crystal	symmetry	case	theory	remark	result
GaN	-	nitrogen vacancy, charge 0, spin 1/2, about Cs symmetry, nucleus: N with 4 Ga at 1.94 to 1.95 Å, 1.95 Å from the atom with the most spin	DFT-HSE06	-	principal component of A(¹⁴N) with the smallest absolute value 28.0 MHz; intermediate-magnitude principal value of the ¹⁴N hyperfine tensor 28.1 MHz; largest-magnitude principal value of the ¹⁴N hyperfine tensor 36.9 MHz; core-polarization correction to the ¹⁴N Fermi-contact hyperfine coupling -2.49 MHz
amorphous HfO2 film surface with an areal OH density of 6.7/nm²	-	reaction [C4H9S]* + Hf(MeCp)2Me2 → Me* + [C4H9S]Hf(MeCp)2Me (Hf(MeCp)2Me2 = dimethylbis(methylcyclopentadienyl)hafnium) at a full inhibitor layer of butanethiol (bound by BuSH + OH* → C4H9S* + H2O; 3.3 per nm²), 1.19 nm² supercell, gas pressure 10 Pa	transition-state theory on ωB97M-V//r2SCAN+rVV10	not checked against measurements; an unconfirmed saddle; in the adsorbed product the ligand only bridges to the surface; one patch of a glass that a learned potential made; the separated products may be too high; with estimated vibrations	log10 of the net turnover frequency in s⁻¹ at 150 °C, neglecting competing reactions -8.5; log10 of the net turnover frequency in s⁻¹ at 250 °C, neglecting competing reactions -7.6; log10 of the net turnover frequency in s⁻¹ at 350 °C, neglecting competing reactions -6.9
amorphous InGaZnO4 generated with a cooling rate of 3 K/ps	-	O atom (bonded to 1 In and 3 Zn; 2.96 Å from the defect) at an O vacancy (charge 0; the missing O was bonded to 3 In; nearest metals In at 1.9 Å, In at 2.0 Å, In at 2.1 Å, Zn at 2.9 Å and Ga at 3.4 Å)	DFT-r2SCAN	such values missed their lab check; a learned potential made the glass	¹⁷O quadrupole coupling C_Q (eQV_zz/h) -2.68 MHz; EFG asymmetry parameter η 0.82
Hf(SiH3)3⁻ formation through loss of neutral SiH3 in DEA to gaseous Hf(SiH3)4	-	-	ωB97M-V//ωB97X-D3(BJ)	not checked against measurements; a ground state's spin is unsure; spin-contaminated	Eth (thermochemical, 0 K) 0.83 eV
process IrCl(CO)(g) + e⁻ → Ir(CO)(g) + Cl⁺(g) + 2e⁻	-	-	PBE0-D3(BJ)//ωB97X-D3(BJ)	not checked against measurements	Eth (thermochemical, 0 K) 16.48 eV
diamond cubic Si	Fd-3m	interstitial Hf, in the lowest form on its migration path	DFT-PBEsol	the same calculation in r2SCAN missed its lab check	defect relaxation volume in charge state +1 at EF = E_VBM 12.2 Å^3; Ω_rel for q = +1 with EF at the conduction-band minimum 9.2 Å^3
a free-standing (001) film of 2 cation layers cut from polar orthorhombic (Pca21) ZrO2	-	polar axis c, with 2 H2O taken up on each face per 27 Å² cell, faces named by its polarization as cut	HSE06 on r2SCAN+rVV10 geometries	not checked against measurements	bulk energy of the parent phase with respect to monoclinic P21/c bulk 62.7 meV per cation
CH3C(O)2CHC(CH3)O adsorbed on the Ru(0001) surface	-	-	rev-vdW-DF2	-	Bader net charge Q_ads -1.29 e; ΔΦ_ads at an area of 1.02 nm² per adsorbate -0.61 eV; highest harmonic vibrational frequency of the adsorbate 3047 1/cm